Calculated properties

[HSE06 on r2SCAN geometries] a-InGaO (In:Ga = 3:1), O atom (bonded to 2 In and 1 Ga; 3.26 Å from the defect) (the higher in coupling of 2 such) at two interstitial H from a split H2 (charge 0; as one H on metal and a hydroxyl; the metals nearest to either H are In at 1.9 Å, In at 2.4 Å, Ga at 2.4 Å, In at 2.5 Å and In at 2.9 Å) (remark: such values missed their lab check; a learned potential made the glass): ¹⁷O C_Q = 5.71 MHz
[PBEsol] m-Hf0.5Zr0.5O2 (space group P21/c) with substitutional La at 6.25% of cation sites and Cl at 3.12% of anion sites, fully relaxed Hf15Zr15La2O62Cl2 supercell, one special quasi-random structure (remark: not checked against measurements): energy relative to the polar orthorhombic Pca2_1 phase = -49.5 meV per formula unit
[PBEsol] periodically repeated stack of (001)-oriented TiO2 and ZrO2 layers on a common anatase lattice, 5 and 1 cation planes in turn, stress-free, space group C2, the ideal anatase cell's axes a ≤ b, single domain at 0 K and fixed strain (remark: the same calculation in r2SCAN+rVV10 missed its lab check; functionals disagree on whether it's polar; the cell is polar, so this may be a frozen ferroelectric's response): average static dielectric constant = 58.1, out-of-plane static relative permittivity = 26.2, static k-value in the a direction = 74.0, total (electronic + ionic) dielectric constant along b = 74.0, c-axis static dielectric constant = 26.2
[r2SCAN+rVV10//rev-vdW-DF2] H2O* dissociating to OH* + H* on Ru(10-15) at 2.4 Me-amd/nm², 1.69 nm² cell, Me-amd: N,N'-dimethylacetamidinate (remark: the same calculation in rev-vdW-DF2 missed its lab check on clean surfaces' barriers; the clean surface's cell may differ in width): ETS(covered) − ETS(clean), both relative to the gas phase = 0.38 eV
[DD-RSH-CAM] zinc-blende ZnS, Nb incorporated on the Zn sublattice (Nb_Zn): highest stable charge state = 3 e, lowest charge state that is stable = 0.00 e
[r2SCAN on HSE06 geometries] monoclinic HfO2 in P21/c, #14, defect pair of Li at an interstitial site and C incorporated on the O sublattice (Li_i–C_O), charge 0, spin 1/2, on the O site with 4 Hf at a mean 2.20 Å, about C1 symmetry, nucleus: Li with 4 O at 1.83 to 2.16 Å, 1 C at 2.09 Å and 2 Hf at 2.44 to 2.55 Å, part of the defect, 2.09 Å from the atom with the most spin: isotropic hyperfine constant a(⁷Li) = -5.63 MHz, anisotropic ⁷Li hyperfine constant b (A∥ = a + 2b) = 1.65 MHz, CQ(⁷Li) = 0.16 MHz, spin-up minus spin-down electron count in the atom's Voronoi cell = -0.002 electrons
[r2SCAN+rVV10] Gd-doped layered hexagonal GaN (33.3% of cation sites, layers held flat), Ga32Gd16N48 SQS supercell, one configuration, coherent with wurtzite (0001) at +3% biaxial strain: unit-cell volume per cation site = 26.62 Å³, ratio of lattice constants c/a = 1.426, mean biaxial stress (tension positive) = -3.0 GPa
[PBEsol with a finer k-mesh on r2SCAN+rVV10 geometries] short-circuited capacitor of tetragonal P4mm PbZr0.5Ti0.5O3(001) with O-terminated IrO2(101) electrodes, 11 cation planes thick, ending in PbO, ordered alloy, rutile IrO2 strained to fit the film, single domain (remark: the same calculation in HSE06 missed its lab check; the electrode is strained by up to 5.9%; an interface reacted): electron barrier Φe at the interface with negative bound polarization charge = 1.44 eV, electron Schottky barrier height with polarization pointing toward the interface = 1.02 eV, Φp (P pointing away from the interface) = 0.96 eV, hole SBH at the interface on the head side of the polarization vector = 1.38 eV
[HSE06-D3(BJ)//r2SCAN+rVV10] bixbyite-phase In2O3(111) after hydroxylation, with 3.4 μ-OH per nm², etch step *In + *OH + HF(g) + H2O(g) → *In-F + H2O(g) + H2O(g) (HF turning OH into H2O, with H2O as the proton's relay), in-plane cell area of 1.78 nm² (remark: not checked against measurements; includes a rearrangement after desorption): energy cost of releasing both volatile products from the surface into the gas phase = 1.86 eV
[HSEsol] wurtzite GaN, defect pair of Li incorporated on the Ga sublattice and Ge incorporated on the Ga sublattice (Li_Ga–Ge_Ga), ground-state structure at each charge state q (remark: not checked against measurements): relaxation volume ΔV_rel of the 0 charge state = 0.8 Å³, biaxial strain coefficient of the formation energy, (001) plane, tensile strain positive, charge state q = 0 = -49 meV/%, dE_f/dε for uniaxial stress ∥ [100] (ε > 0 in tension, q = 0, min. over orientations) = -19 meV/%, maximum ∂E_form/∂ε over orientations, uniaxial tension along [100] with lateral relaxation, charge state 0 = -15 meV/%
[optB86b-vdW on r2SCAN geometries] Os in P63/mmc, #194, Na in solid solution (remark: the same calculation in r2SCAN missed its lab check on differences between solutes): activation energy for vacancy-mediated diffusion at equilibrium, referenced to the most stable site = 5.79 eV
[TASK] Ga dangling bond with three N back-bonds plus an added Br atom near the interface between SiO2 and the polar faces of GaN, 0.7 Å inside GaN from interface 1, SiO2/GaN on the (0001) Ga face (remark: one site in one model; a lower structure may be missing; the passivant doesn't stay bonded at the defect; the defect moves or rebonds away from this site; the same calculation in HSE06 missed its lab check): trap energy ET − EV for the 0/-1 transition, with respect to the GaN valence band = 3.01 eV
[rev-vdW-DF2] bare Co(0001), band of the N-H stretch of NH bonded to C and two Co (one mode per cell) at the reacting site after the step aniline → NHPh* + H* (aniline dissociates at a bond to H), 0.8 nm² cell (remark: such values missed their lab check in r2SCAN+rVV10; the product may have lower forms): band position (harmonic approximation) = 3269 cm^-1
[transition-state theory on HSE06-D3(BJ)//r2SCAN+rVV10] hydroxylated (0001) surface of α-Al2O3 with a bridging OH density of 15.3 nm⁻², reaction O-AlMe(OiPr)* + O3 → O-AlMe(OCMe2-OOOH)* (oxidant's insertion; following O-H* + AlMe2(OiPr) → O-AlMe(OiPr)* + CH4; the grafted Al is bonded to one O and one OH of the surface), surface supercell of 1.37 nm² (remark: not checked against measurements; a barrierless path may exist; a higher saddle may lie on the way; a lower path may exist; a spin crossing wasn't calculated; one determinant describes ozone poorly): log10 of the reaction rate per free site in s⁻¹ from the gas at 1 Torr and 200 °C = 3.5, log10 of the reaction rate per free site in s⁻¹ from the gas at 1 Torr and 300 °C = 3.3, log10 of the reaction rate per free site in s⁻¹ from the gas at 1 Torr and 400 °C = 3.2
[PBEsol on r2SCAN geometries] Ti-site Ga in amorphous Ti42Si8N50, sample mean, one value per site (remark: not checked against measurements; a learned potential made the glass): substitutional energy with respect to bulk gallium and bulk titanium = 2.89 eV
[r²SCAN] Zn_Hf near the a-HfO2/a-In3GaZn2O8 interface, a-In3GaZn2O8 side, 0.1 Å from interface 1, site with 6 O nearest neighbors (remark: one site in one model; involves a charge at which the stack's own anions bond to each other; the same calculation in HSE06 missed its lab check): effective U for charge state -1 = -0.35 eV
[RPBE//rev-vdW-DF2] SiHCl3 on Ni/Si-terminated NiSi(111) with 1.7 preadsorbed CH2CHCH2 per nm², A = 1.16 nm² (remark: the same calculation in rev-vdW-DF2 missed its lab check on clean surfaces): adsorption energy (negative values indicate binding) = 0.26 eV, shift in adsorption energy vs. the clean surface (positive if weaker) = 0.05 eV
[r2SCAN+rVV10] clean InP(110) slab, band of the rock of CH3 bonded to Si (mixed with the antisymmetric Si-C stretch of CH3 bonded to Si; the 3rd highest in wavenumber of 4 such; 2 modes per cell) at the reacting site after the step SiMe3(NMe2) → SiMe3* + NMe2*, simulation cell of 1.5 nm² (remark: not checked against measurements; the product may have lower forms): per-cell infrared absorption intensity for light polarized normal to the surface = 1.5 km/mol
[PBEsol on r2SCAN geometries] TaSi2 in P6222, #180, Bi diffusing by the vacancy mechanism, Si-substitutional, in a pair with V_Si, rich limits at Δμi = 0 or zero vacancy formation energy, whichever is reached first, without other compounds (remark: the same calculation in r2SCAN missed its lab check; diffusion in real samples may be far faster): Q with thermal equilibrium vacancies (Ta-rich limit) = 1.97 eV, Q with thermal equilibrium vacancies (Si-rich limit) = 2.84 eV
[r2SCAN+rVV10] bare TiSi2 (001) substrate (C54 phase), Cl atom (bonded to Ti of the surface; one of 3 alike) of reacted PCl3 (split into P (on Si and Ti) and 3 × Cl (on Ti)), at a coverage of 0.64/nm² (remark: the thin slab distorts; the surface is metastable, as it has a lower form; other products may be lower): adsorbate–substrate bond distance d(Cl–Ti) = 2.33 Å, height along the surface normal, measured from the adsorbate-free slab's topmost heavy atom = 2.2 Å
[r2SCAN on HSE06 geometries] C in Fd-3m, #227, substitutional Mo impurity (Mo_C), charge -1, spin 1/2, about D2d symmetry, nucleus: C with 4 C at 1.52 to 1.55 Å, 3.93 Å from the atom with the most spin, mean of 4 alike (remark: in a test radical the isotropic part was over 25% off the all-electron value): A_iso(¹³C) = 4.19 MHz, ¹³C anisotropic hyperfine parameter b (A∥ = a + 2b) = 0.77 MHz
[r²SCAN] diamond cubic Si, defect pair of a substitutional Zn impurity and a substitutional In impurity (Zn_Si–In_Si), spin magnetic moments of 1 and 0 μB in charge states 0 and -1, respectively (remark: other motions may carry the capture; depends on the cell's size; such barriers missed their lab check, and real ones can be far lower): Marcus barrier for valence-band hole capture by the -1 charge state = 0.35 eV
[LAK on r2SCAN geometries] a-In–Ga–Zn–O with cation ratio In:Ga:Zn = 2:1:2, O atom (of a hydroxyl; neighbours Zn at 1.97 Å (which has 4 O), In at 2.10 Å (5 O); H at 0.974 Å; 0.97 Å from the defect) at an O vacancy holding two H (charge +2; as one H on metal and a hydroxyl; the missing O was bonded to 3 In and 1 Zn; nearest metals Zn at 1.9 Å, In at 2.1 Å, In at 2.2 Å, Ga at 3.7 Å and In at 3.8 Å) (remark: such values missed their lab check; a learned potential made the glass; the sign means little, as η is near 1): ¹⁷O C_Q = -6.40 MHz, EFG tensor asymmetry = 0.94
[HSE06 ΔSCF on r2SCAN+rVV10 geometries] bare hexagonal La2O3(0001), F atom (bonded to Mo; one of 3 alike) of intact adsorbed MoF6, coverage 0.83 per nm² (remark: its lab check passed, but had no case like this; partly dissociated, with a bond stretched by over 18%; at best metastable, as a reacted form is lower; a bond of the surface opens; a little less sure, as it converged slowly): F 1s BE (vs. E_vac of the adsorbate-free surface, one-point calibration to experiment) = 689.54 eV